the NV defect in diamond (charge state −1, back Si, 0.65% C-13, 6% Si-29) with strain components (+0.1, +0.1, 0) in percent was studied in our DFT code (PBE, 216 sites) and PyCCE, where its Fermi contact hyperfine coupling a of ¹³C at C1 equals 129 MHz, its number of nuclear memory qubits per defect equals 0.278, its T$_{2}$,Ramsey equals 2.90 µs and its spin-echo decoherence time T2 equals 1.50 ms.
NV⁻ in strained 3C-SiC (back-site Sn, ε = (0, 0, +1)%, [¹³C] = 0.8%, [²⁹Si] = 7%) was studied in our DFT code (PBE, 216 sites) and PyCCE, where its Fermi contact hyperfine coupling a of ¹³C at C1 equals 74.3 MHz, its number of nuclear memory qubits per defect equals 0.787, its T$_{2}$,Ramsey equals 0.454 µs and its spin-echo decoherence time T2 equals 1.10 ms.
Within VASP (PBE) and PyCCE, NV⁻ in strained 3C-SiC (ε = (+0.5, +0.5, 0)%, [¹³C] = 2.4%, [²⁹Si] = 4.7%) is found to have a Fermi contact hyperfine coupling a of ¹³C at C1 of 39.8 MHz, a number of nuclear memory qubits per defect of 0.700, a T$_{2}$,Ramsey of 1.74 µs and a spin-echo decoherence time T2 of 1.19 ms.